DFT results

Formula; Symmetry; Theory; Remark; Energy of formation [eV/atom]
BiSbS2F2; Pmn2_1, #31; SCAN+rVV10; -; -1.28
Ca3In2Al; P4/mmm, #123; optB88-vdW; doubtful: it includes the strain energy of another functional's geometry; -0.46
W2IrRh; P4/mmm, #123; r2SCAN; -; -0.22
ZnSnTeO6; P312, #149; RPA@r2SCAN; -; -1.47